Computed values

| formula | space group | method | remark | result | experiment |
|---|---|---|---|---|---|
| Fd-3m Ge(110) on F-43m ZnSe(110) | - | HSE | this method missed its lab check | conduction band offset (Ge relative to ZnSe) -0.09 eV | the interface of Ge with ZnSe: conduction band offset = 0.51 eV (in size, average value, amorphous and crystalline Ge, photoemission) |
| Si₂N₂O (110) on Mo (100) | - | r²SCAN+rVV10 | an idealized interface; this method failed its lab check | inverse interfacial capacitance density including ionic relaxation -1.7 m²/F; EOT increase with ions allowed to relax -0.6 Å | - |
| Pnma TiSi(210) on F-43m BAs(110) | - | r²SCAN+rVV10 with HSE06 band edges | this method failed a lab check: a barrier's change between two metals on one substrate | Φ_Bn 1.17 eV; Φ_Bp 0.58 eV | - |
| W₃Cr in contact with a-HfO₂ | - | r²SCAN | a learned potential made the glass; this method failed a lab check: effective work function on HfO₂ | effective work function 3.831 eV | - |
| Fm-3m SrSe(100) on P3121 Te(10-10) | - | r²SCAN+rVV10 | - | ideal work of separation 0.38 J/m^2; minimum distance across the interface d_min 3.14 Å; interface dipole potential -0.58 eV | - |
| In₀.₆₂₅Al₀.₃₇₅As₀.₆₂₅Sb₀.₃₇₅/In₀.₀₆₂₅Ga₀.₉₃₇₅As₀.₀₆₂₅Sb₀.₉₃₇₅ interface (substrate: GaSb(001)) | - | HSE06 with spin–orbit coupling | - | conduction band offset (In₀.₀₆₂₅Ga₀.₉₃₇₅As₀.₀₆₂₅Sb₀.₉₃₇₅ relative to In₀.₆₂₅Al₀.₃₇₅As₀.₆₂₅Sb₀.₃₇₅) 0.156 eV; valence band offset (In₀.₆₂₅Al₀.₃₇₅As₀.₆₂₅Sb₀.₃₇₅ relative to In₀.₀₆₂₅Ga₀.₉₃₇₅As₀.₀₆₂₅Sb₀.₉₃₇₅) -0.481 eV; calculated band gap of In₀.₆₂₅Al₀.₃₇₅As₀.₆₂₅Sb₀.₃₇₅ 0.775 eV; calculated band gap of In₀.₀₆₂₅Ga₀.₉₃₇₅As₀.₀₆₂₅Sb₀.₉₃₇₅ 0.451 eV | - |
| CdZnTe2 | P-4m2 | r²SCAN | a coarse k-mesh leaves it low | ion-clamped dielectric constant 7.5 | - |
| PbZrO₃ (001)/monoclinic Al₂O₃ (100) stack | - | r²SCAN+rVV10 with HSE06 band edges | - | valence band offset (PbZrO₃ relative to Al₂O₃) 0.67 eV; conduction band offset (PbZrO₃ relative to Al₂O₃) -2.44 eV | - |
| Mg₂Au on an AlN (10-10) substrate | - | r²SCAN | - | interface energy per unit area 1.50 J/m^2 | - |
| Cd (0001)/ferroelectric orthorhombic ZrO₂ (210) interface | - | r²SCAN+rVV10 with HSE06 band edges | this method failed a lab check: a barrier's change between two metals on one substrate | Φ_Bn 1.66 eV; Φ_Bp 3.84 eV | - |
| ZrS₃ (001)/RbCaF₃ (110) stack | - | r²SCAN+rVV10 with HSE06 band edges | - | valence band offset (ZrS₃ relative to RbCaF₃) 2.63 eV; conduction band offset (ZrS₃ relative to RbCaF₃) -4.12 eV | - |
| Mg0.6875Hg0.3125S/Al0.375In0.625P interface (substrate: Mg0.6875Hg0.3125S(110)) | - | HSE06 with spin–orbit coupling | this method failed a lab check: barrier for electrons | conduction band offset (Al0.375In0.625P relative to Mg0.6875Hg0.3125S) 0.676 eV | - |